We ran a dielectric-dependent hybrid with spin–orbit coupling on β-Ga2O3/β-Al0.75In0.5Ga0.75O3 on β-Ga2O3(001) and found that its conduction band offset of the second layer with respect to the first layer is 0.0611 eV, its computed band gap E_g of the first layer is 5.04 eV and its computed band gap E_g of the second layer is 4.99 eV.